Within PBEsol+SOC, CaCo2Ge2 (I4/mmm) is found to have a density of states within about 0.2 eV of the Fermi energy of 0.452 states/eV per atom. BaSr2Pb3Se4S2 (C2) was studied in PBEsol, where its incompressibility equals 50 GPa. MgHgGe2As4 (I-4) (-2.4% uniaxial strain along [001]) was studied in HSE06, where its calculated Eg equals 0.6 eV. Within r²SCAN+D3(BJ), ScAs3Se4Te2 (Cm) is found to have a lowest optical-branch frequency at the BZ center (negative for an imaginary mode) of 23.00 cm⁻¹. Within rVV10, tin(II) oxide (Pca2_1) (at a pressure of 6 GPa) (remark: without LO-TO splitting) is found to have a highest optical phonon frequency at Γ of 440 cm⁻¹. Within r2SCAN, Li2Mg (Cmcm) is found to have a lowest optical-branch frequency at the BZ center (negative for an imaginary mode) of 59.18 cm⁻¹. Within HSE06, ZrIrZnIn (F-43m) (+2% uniaxial strain along [110], other dimensions held) is found to have a strain energy per atom of 5.065 meV atom⁻¹ and a longitudinal stress in uniaxial tension (+) or compression (−) of 4.510 GPa. Within r2SCAN, Pb4SeTe3 (Pmmm) is found to have a lattice constant a of 4.552 Å, a b of 6.473 Å, a lattice parameter c of 9.112 Å, a mass density of 7.983 g cm⁻³ and an average nearest-neighbor distance of 3.190 Å. Within r2SCAN, sodium hydroselenide (Cc) is found to have a ⟨ε∞⟩ of 2.709 and a directionally averaged long-wavelength refractive index of 1.646. ZnInGaTe4 (I-4) was studied in PBEsol, where its electron effective mass m* equals 0.28 m_e. magnesium pyrovanadate (P-1) (uniaxial strain ∥ [100]: +1.6%) was studied in HISS, where its calculated Eg equals 5.0 eV. MgZn3Se4 (Pm) was studied in PBEsol, where its atomic volume equals 23 Å³ per atom. In experiments on unstrained CuSbS2 (Pnma), the band gap is 1.5 eV. Within DD-r²SCANH, chalcostibite copper antimony disulphide ((001)-plane biaxial strain: -2.4%) is found to have a calculated Eg of 1.7 eV. Within PET-MAD-S 1.6 (machine-learned potential), TiV2Ru (F-43m) (at 9 GPa) is found to have an atomic volume of 13 Å³ per atom. Al5Sb3As2 (Cm) ((001)-plane biaxial strain: +2.25%) was studied in PBEsol (remark: without LO-TO splitting), where its highest optical phonon frequency at Γ equals 332 cm⁻¹. In experiments on unstrained Zr3N4 (phase not stated), the band gap is 2.2 eV (approximate value). Zr3N4 (R-3m) (+1.6% biaxial strain in the (0001) plane, other dimensions held) was studied in DD-RSH-CAM, where its calculated Eg equals 2.0 eV. Within HSE06, Ti6InSn2 (P-62m) is found to have an atomic volume of 19 Å³ per atom. TaAg2Cu3 (P4mm) (at 8 GPa) was studied in PBEsol, where its lowest optical-branch frequency at the BZ center (negative for an imaginary mode) equals 83.42 cm⁻¹. Within HSE12s, dimanganese nitride (P6_3/mmc) ((0001)-plane biaxial strain: +3.6%) (remark: without LO-TO splitting) is found to have a highest optical phonon frequency at Γ of 613 cm⁻¹. Within LDA, InS (Fm-3m) (remark: doubtful: it includes the strain energy of another functional's geometry) is found to have a relative energy E_rel (reference: R-3m structure) of 55.73 meV atom⁻¹. Ag2PtPd (P4/mmm) was studied in PBEsol, where its elastic stiffness constant C13 equals 146.7 GPa, its elastic stiffness constant C33 equals 210.6 GPa, its elastic stiffness constant C44 equals 65.26 GPa, its νH equals 0.371, its longitudinal sound velocity vl (polycrystalline) equals 4.165 km/s and its transverse elastic wave velocity in the polycrystal equals 1.886 km/s. Within r2SCAN, Sc2HfCu (P4/mmm) is found to have a lowest optical-branch frequency at the BZ center (negative for an imaginary mode) of 102.8 cm⁻¹. TiSnS2Se2 (Imm2) was studied in MS0 (remark: doubtful: it includes the strain energy of another functional's geometry), where its formation enthalpy equals -0.8 eV atom⁻¹. VWCr2 (Fm-3m) was studied in r2SCAN, where its atomic volume equals 13 Å³ per atom.